First-principles data

| Crystal | Case | Theory | Remark | ⁹¹Zr isotropic hyperfine coupling constant [MHz] |
|---|---|---|---|---|
| monoclinic ZrO2 | zirconium-site scandium paired with oxygen-site fluorine, charge +1, spin 1/2, on the O site with 3 Zr at a mean 2.09 Å, about C1 symmetry, nucleus: Zr with 7 O at 2.04 to 2.26 Å, 2.26 Å from the atom with the most spin | PBEsol on HSE06 geometries | the isotropic part is numerically unsure by about 3 MHz; the isotropic part lacks core polarization | 5.87 |